DFT results

Q: What does HSE06 give for the (0001) surface of hexagonal Y2O2S (space group P-3m1) (ending in O over Y, from the bulk band edges)?
A: The electron affinity is 1.80 eV.

Q: What does r2SCAN give for the (100) surface of cadmium zinc oxide (CdZn4O5) (space group I-4m2) (CdZn4O5-terminated, with CdZn4O5 beneath, from the bulk band edges)?
A: The electron affinity is 5.24 eV.

Q: What does r2SCAN give for weberite-type Gd3NbO7 (110) (space group Cmcm) (terminated by half a layer of O, with 3 O beneath, from the bulk band edges)?
A: The electron affinity is 3.58 eV.

Task: estimate the r2SCAN result for double perovskite Ba2InSbO6 (100) (O-terminated, with 2 Ba beneath, from the bulk band edges).
Answer: electron affinity 2.49 eV